Simulation summary

F atom loss from gaseous WSF3 to form WSF2 / B2GP-PLYP-D3(BJ)//ωB97X-D3(BJ) (remark: not checked against measurements) / bond dissociation energy at 0 K: 4.86 eV
gas-phase dissociation n-Si4H10 → SiH3SiH2SiH2 + SiH3, parent molecule: tetrasilane / CCSD(T)//ωB97X-D3(BJ) (remark: not checked against measurements) / bond dissociation energy at 0 K: 3.18 eV
the gas-phase dissociation MoO(OH)2 → Mo(OH)2 + O / PBE0-D3(BJ)//ωB97X-D3(BJ) (remark: not checked against measurements; a ground state's spin is unsure) / bond dissociation energy at 0 K: 6.51 eV
gas-phase dissociation Ir(NMe2) → Ir + NMe2 / B2GP-PLYP-D3(BJ)//ωB97X-D3(BJ) (remark: not checked against measurements) / bond dissociation energy at 0 K: 2.94 eV
gas-phase dissociation GeCl3(dmp) → GeCl3 + dmp, dmp: 3-dimethylaminopropyl / PBE0-D3(BJ)//ωB97X-D3(BJ) (remark: not checked against measurements) / bond dissociation energy at 0 K: 3.27 eV
the gas-phase dissociation Bi(vinyl)2 → Bi(vinyl) + C2H3 / B2GP-PLYP-D3(BJ)//ωB97X-D3(BJ) (remark: not checked against measurements) / bond dissociation energy at 0 K: 2.20 eV
the gas-phase dissociation Ru(PMe3) → Ru + PMe3 / PBE0-D3(BJ)//ωB97X-D3(BJ) (remark: not checked against measurements; an atom's spin-orbit lowering may be too small) / bond dissociation energy at 0 K: 1.47 eV
H atom loss from gaseous WHCl4 to form WCl4 / r²SCAN-D4//ωB97X-D3(BJ) (remark: not checked against measurements) / bond dissociation energy at 0 K: 1.93 eV
Br atom loss from gaseous NbBr3 to form NbBr2 / CCSD(T)//ωB97X-D3(BJ) (remark: not checked against measurements) / bond dissociation energy at 0 K: 3.61 eV
the gas-phase dissociation Ru(EtCp)Me(CO) → Ru(EtCp)(CO) + CH3 / PBE0-D3(BJ)//ωB97X-D3(BJ) (remark: not checked against measurements) / bond dissociation energy at 0 K: 2.46 eV
F atom loss from gaseous ZnFBr to form ZnBr / r²SCAN-D4//ωB97X-D3(BJ) (remark: not checked against measurements) / bond dissociation energy at 0 K: 5.08 eV
the gas-phase dissociation AlCl(SMe) → AlCl + SMe / ωB97M-V//ωB97X-D3(BJ) (remark: not checked against measurements) / bond dissociation energy at 0 K: 1.60 eV